CuPO2 (space group I-42d), using the CuBO2 cell parameters
functional: DFT-HSE06
computed VBM–CBM gap: 0.00 eV

ordered Ta0.25Nb0.75 (space group Cmcm)
functional: DFT-PBEsol
computed VBM–CBM gap: 0.00 eV

LaCu2BiO2S2 (space group P4mm), on the lattice of LaCu2BiO2Se2
functional: DFT-HSE06
computed VBM–CBM gap: 1.07 eV

ordered Hf1.5Ti0.5Pb (space group Fmm2)
functional: DFT-HSE06
computed VBM–CBM gap: 0.00 eV